compound	space group	case	theory	remark	result
tantalum mononitride	P-62m	S trapped at a vacancy of N, S coordination: 5 Ta + 2 N	r2SCAN	-	partial charge on sulfur from Bader analysis -1.30 e; QTAIM atomic basin volume of S 15.0 Å³
zincblende zinc(II) sulfide	F-43m	sodium–sodium complex (Na(Zn)–Na(Zn)), in the q = 0 charge state	r2SCAN	-	net atomic charge from Bader analysis for one S atom 4.5 Å from the center of the defect -0.96 e; avg. Bader charge (2 S sites, 4.9 Å from defect center) -0.97 e; net atomic charge from Bader analysis for one Zn atom 5.0 Å from the center of the defect 0.87 e; net atomic charge from Bader analysis for one S atom 5.3 Å from the center of the defect -0.99 e
one additional S atom incorporated in an amorphous WN matrix	-	in one cell, at the highest saddle of the easiest endless path, with nearby atoms N 1.62, W 2.19, W 2.19, W 2.73 Å away	r2SCAN	a learned potential made the glass	AIM charge of S 0.01 e; approximate partial atomic volume of sulfur 24.5 Å³; max. host atom displacement (W moves most) 1.61 Å
clean wurtzite ZnO(10-10)	-	S atom (in SH; bonded to H, and to 2 Zn of the surface) of reacted H2S (split into SH (on Zn) and H (on O)), coverage 0.75 × 10¹⁴ cm⁻²	r2SCAN on r2SCAN+rVV10 geometries	other products may be lower	net Bader charge of the sulfur atom in the ground state -0.40 e; q_Bader(S) with the core hole (hole charge included) -0.26 e; number of electrons gained by the adsorbate on core-hole formation from Bader analysis, which overestimates the charge transfer 0.42
bare (110)-oriented molybdenum surface	-	S atom (bonded to 4 Mo of the surface) of adsorbed atomic S, coverage 0.89 × 10¹⁴ cm⁻²	r2SCAN on r2SCAN+rVV10 geometries	-	net Bader charge of the sulfur atom in the ground state -0.89 e; q_Bader(S) with the core hole (hole charge included) -0.67 e; number of electrons gained by the adsorbate on core-hole formation from Bader analysis, which overestimates the charge transfer 0.78
one additional S atom incorporated in an amorphous TaN matrix	-	in one cell, at the highest saddle of the easiest endless path, with nearby atoms N 1.65, Ta 2.42, Ta 2.59, Ta 2.60, Ta 2.67, Ta 2.86, Ta 3.05, Ta 3.07 Å away	r2SCAN	a learned potential made the glass	AIM charge of S -0.30 e; approximate partial atomic volume of sulfur 11.6 Å³; max. host atom displacement (N moves most) 2.15 Å
gallium(III) arsenide	-	arsenic–sulfur complex (As(Ga)–S(As)), charge +1, atom: S with 3 Ga at 2.35 to 2.36 Å, part of the defect	r2SCAN	-	net Bader charge on S in the ground state -0.88 e